LuYO3 [P63/mmc] by DFT-r2SCAN => static relative permittivity 29.3